formula  symmetry  method  remark  computed band-gap energy [eV]  expt.
C10H8Br2N2Zn  C2/c  HSE06  -  3.58  -
Bi2CuSbSe5  Cmc21  HSE06  -  0.66  -
H1 Na1 P1 Rb1  #156  HSE06  -  1.90  -
Zn2SiSe4  I-42m  HSE06  -  3.12  -
SrCa3Mn4O12  Pm  HSE06  -  2.44  -
H  #194  r²SCAN+rVV10  -  9.28  H2 (solid, P63/mmc): optical gap = 10.9 eV (electronic excitation threshold at zero pressure)
Li3NdHo2Te6  C2/m  r²SCAN+rVV10  4f levels left out  1.16  -
barium calcium magnesium chloride (BaCa2MgCl8)  #10  HSE06  -  6.32  -
rubidium molybdenum fluoride (Rb3MoF6)  #14  HSE06  -  3.97  -
Sc-Mg compound ScMg3  #194  r²SCAN  -  0.00  -
Ni2 O6 Sb1 Sc1  #146  HSE06  -  4.46  -
barium protactinium plutonium oxide (Ba3PaPu2O9)  #12  r²SCAN  -  0.32  -
ordered Ba0.5Ca0.5Ag2In  #166  r²SCAN  -  0.00  -
Bi3ScSe6  P21/m  HSE06  -  1.17  -
Na2 O6 S2  #162  r²SCAN  -  5.53  -
K8Sb2Te  Immm  HSE06  -  1.20  -
O14 P4 Rb2 Zn3  #4  HSE06  -  6.22  -
AgHg2Br5  Cm  r²SCAN+rVV10  -  1.22  -
calcium copper fluoride (CaCuF6)  #2  HSE06  -  2.09  -
6H-Ba3NiRu2O9  -  HSE06  -  2.57  -
SrPt3Rh4O12  Im-3  HSE06  -  0.00  -
Ag2 As1 Cl6 Tl1  #146  HSE06  -  3.68  -
lithium palladium platinum hydride (Li4PdPtH4)  #123  HSE06  -  0.00  -
manganese rhodium selenide (Mn3Rh2Se8)  #12  r²SCAN  -  0.34  -
Ba2NbS4  I4/mmm  r²SCAN+rVV10  -  0.00  -
Ag1 I1 In2 Po3  #8  r²SCAN+rVV10  -  0.26  -
strontium silver hafnium sulfide (Sr2AgHfS5)  #36  HSE06  -  0.00  -
Na4MgNi4O10  P1  HSE06  -  1.89  -
lithium scandium tin germanide (Li3Sc3SnGe2)  #189  HSE06  -  0.00  -
Na2Ca3I8  C2/m  HSE06  -  4.87  -
cesium lead manganese chloride (CsPb2MnCl8)  #2  HSE06  -  2.05  -
BaMgGaGe2  I-4m2  r²SCAN  -  0.00  -